Calculated properties

dried amorphous SiO2 substrate with exposed, strained silicon sites and 1.4 × 10¹⁴ free OH groups per cm², C atom (in C4H8O; bonded to 3 H and C) of reacted butanal (inserted into a surface Si-O bond), adsorption density 0.69 nm⁻² by r²SCAN ΔSCF on r²SCAN+rVV10 geometries (remark: not checked against measurements; one small patch, and a learned potential made the glass; the surface is metastable, as it has a lower form; other products may be lower) → core-level C 1s binding-energy shift (relative to C bonded to 3 H and C in gaseous butanal) -0.53 eV, initial-state part of the C 1s shift (relative to C bonded to 3 H and C in gaseous butanal) 0.18 eV, final-state (screening) part of the C 1s shift (relative to C bonded to 3 H and C in gaseous butanal) -0.71 eV